Simulation summary

According to G0W0@ωB97X-D3(BJ)//ωB97X-D3(BJ), gaseous BCl3 (name: boron trichloride) (remark: not checked against measurements) has a binding energy of occupied level 6 (counted from the highest, with levels of like energy grouped) of 25.9 eV and a binding energy of occupied level 7 (counted from the highest, with levels of like energy grouped) of 27.2 eV.